HfTi2NbN4 (P-1), neutral Hf-on-Ti antisite, 32-atom cell; DFT (PBEsol) (remark: doubtful: the cells may differ in a second way, such as a distortion that only some of them made, so their differences needn't come from the stated change); electronic DOS in a window of about ±0.4 eV centered on the Fermi energy: 0.363 states/eV per atom
BaNbO3 (P63/mmc), La substituting for Ba (site 1 of 2), 1 in 6; DFT (PBE); electronic DOS in a window of about ±0.4 eV centered on the Fermi energy: 0.230 states/eV per atom
tetragonal tungsten silicide (I4/mmm), substitutional Ti on the W site, +2% biaxial strain in the (001) plane, 1/9 doping; DFT (PBEsol); electronic DOS in a window of about ±0.4 eV centered on the Fermi energy: 0.214 states/eV per atom
PtPdSi (I-4m2); DFT (PBEsol); electronic DOS in a window of about ±0.4 eV centered on the Fermi energy: 0.392 states/eV per atom
moncheite (platinum ditelluride), substitutional Bi on the Te site, 1 of 18 replaced; optB88-vdW; electronic DOS in a window of about ±0.4 eV centered on the Fermi energy: 0.366 states/eV per atom
Hf3CN2 (I4/mmm); DFT (PBE); electronic DOS in a window of about ±0.4 eV centered on the Fermi energy: 0.229 states/eV per atom
Mn2P2As3BrCl2 (Cm); vdW-DF-cx; electronic DOS in a window of about ±0.4 eV centered on the Fermi energy: 0.223 states/eV per atom; spin polarization around the Fermi energy: 17.79 %; largest local magnetic moment (spin contribution): 4.039 Bohr magnetons
ZrTa3C4 (Pm-3m); revTPSS; electronic DOS in a window of about ±0.4 eV centered on the Fermi energy: 0.295 states/eV per atom
NbW3Se8 (Pmm2); RPBE; electronic DOS in a window of about ±0.4 eV centered on the Fermi energy: 0.255 states/eV per atom
SiSn (Fm-3m); DFT (r2SCAN) (remark: doubtful); electronic DOS in a window of about ±0.4 eV centered on the Fermi energy: 0.595 states/eV per atom
SnSi3Ge4 (P3m1), neutral vacancy on the Si sublattice (next to 4 Si), 32-atom host supercell; DFT (PBE); electronic DOS in a window of about ±0.4 eV centered on the Fermi energy: 0.179 states/eV per atom
Sc4Ir7Si6 (Im-3m), Sb substituting for Si, 1 in 12; PW91; electronic DOS in a window of about ±0.4 eV centered on the Fermi energy: 0.377 states/eV per atom
BaCaSb4 (Pm), substitutional Cd on the Sb site (site 4 of 4), 1 of 16 replaced; PW91; electronic DOS in a window of about ±0.4 eV centered on the Fermi energy: 0.307 states/eV per atom
HfTa3Se7O (Pmm2); DFT (PBE); electronic DOS in a window of about ±0.4 eV centered on the Fermi energy: 0.427 states/eV per atom
Ti2NbTa2C5 (R3m), substitutional B on the C site (next to 3 Nb and 3 Ta), 20% B doping; DFT (r2SCAN); electronic DOS in a window of about ±0.4 eV centered on the Fermi energy: 0.281 states/eV per atom
Zr2AlAsTe2 (P-4m2); DFT (PBEsol); electronic DOS in a window of about ±0.4 eV centered on the Fermi energy: 0.221 states/eV per atom